Calculated properties

Formula; Functional; Remark; log10 of the rate per molecule in s⁻¹ at a co-reactant partial pressure of 100 Pa and 200 °C; log10 of the rate per molecule in s⁻¹ at a co-reactant partial pressure of 100 Pa and 300 °C; log10 of the rate per molecule in s⁻¹ at a co-reactant partial pressure of 100 Pa and 400 °C
gas-phase reaction SiMe(OMe)3 + HF → SiMeF(OMe)2 + MeOH; transition-state theory on ωB97M-V//PBE0-D3(BJ); "not checked against measurements; the barrier from the reactants' complex may be much higher"; -3.8; -2.8; -2.0